crystal, case, theory, remark, result
"free-standing ZrO₂ slab (parent phase: non-polar orthorhombic Pbcn, orientation: (001), cation layers: 2)", "pristine surface, indexed using lattice parameters 5.0, 5.6 and 5.2 Å", PBEsol on r²SCAN+rVV10 geometries, not checked against measurements, E_rel of the parent crystal (reference: bulk monoclinic P21/c) 159.5 meV per cation
O vacancy filled by one H in amorphous In₂O₃, "charge state -1, H bonded to In (1.75 Å), closest O 2.56 Å away from H", r²SCAN, a learned potential made the glass; this method's wavenumbers just missed their lab check, highest H vibrational frequency in the harmonic approximation 1655 cm^-1; H Bader charge -0.35 e